DFT results

Within r2SCAN+rVV10, CuInMgTe3(010) surface (Cm) is found to have a γ_surf of 0.46 J/m2.
Within HSE06 hybrid DFT, MnNaO6WY (P21) is found to have a calculated smallest valence-to-conduction band separation at the same k-point of 3.27 eV and a calculated Eg (with SOC) of 3.18 eV.
The (101) surface of Li2AgF6 (P42/mnm) was studied in r2SCAN meta-GGA, where its ionization energy equals 8.24 eV.
Within G0W0@HSE06, Ni9O10Zn (P-1) is found to have a splitting between majority- and minority-spin conduction band edges in HSE06-based G0W0 of 0.06 eV, a HSE06+G0W0 band gap of 4.55 eV and a VBM spin splitting (G0W0, HSE06 starting point) of 0.18 eV.